First-principles data

We ran rev-vdW-DF2 on Mo(111): N2* → 2 N* (remark: not checked against measurements) and found that its surface reaction energy ΔE, each adsorbate in its own cell is -1.75 eV.